compound, case, method, isotropic ¹³C hyperfine coupling a [MHz], axial ¹³C hyperfine coupling b (A∥ = a + 2b) [MHz], net spin on the atom (in its Voronoi cell) [electrons]
3C-SiC, "N_{i}, 3C polytype, charge +2, spin 1/2, about C2v symmetry, nucleus: C with 1 N at 1.26 Å and 2 Si at 1.89 Å, 1.26 Å from the atom with the most spin", PBEsol on HSE06 geometries, -14.6, 19.2, 0.162